{"compound": "amorphous Si3N4 with 4.3 NH2 and 4.3 NH per nm²", "system": "etch step (*N)2(*NH)SiF + HF(g) + HF(g) → (*N)(*NH)SiF2 + *NH + HF(g) (HF breaking the Si-N back bond (to *N), with a second HF as the proton's relay), at the Si that starts bonded to F at 1.61, N at 1.70, N at 1.78 and N at 1.82 Å, whose 1.78 Å bond breaks, 1.16 nm² cell", "method": "HSE06-D3(BJ)//r²SCAN+rVV10", "remark": "not checked against measurements; a proton is already shared or passed in the adsorbed state; one patch of a glass that a learned potential made; one site of one small amorphous model; the surface is metastable, as it has a lower form", "simultaneous adsorption energy of both reactant molecules (below zero when bound) [eV]": -1.65}
{"compound": "(101)-oriented alpha-cristobalite SiO2 with a silanol number of 4.9 OH/nm2 (all single silanols)", "system": "reaction O-H* + Si(OMe)4 + NH3 → O-Si(OMe)3* + MeOH + NH3 (first ligand exchange), A_cell = 1.63 nm²", "method": "HSE06-D3(BJ)//r²SCAN+rVV10 with a ωB97M-V cluster correction", "remark": "not checked against measurements", "Eco-ads (both molecules, before reaction), negative if bound [eV]": -1.72, "overall reaction energy ΔE (isolated reactants → isolated products) [eV]": -0.69, "reaction energy from isolated reactants to adsorbed products (before desorption) [eV]": -1.76, "desorption energy of both gaseous products [eV]": 1.07}